DFT (r2SCAN) predicts that YHf4Ga4As in Pmmn has a density of 9.76 g/cm³, a cohesive energy of 5.19 eV/atom and a states at Fermi level of 0.365 per eV per atom.